DFT results

- HfTa3N6(30-1) [P21/m]: DFT (r2SCAN) work function 4.76 eV
- Sc3Se2S2(201) [C2/m]: r2SCAN+rVV10 work function 4.03 eV
- Y4ThN5(310) [I4/m]: DFT (r2SCAN) work function 1.61 eV
- NaCd3(110) [Fm-3m]: r2SCAN+rVV10 work function 3.05 eV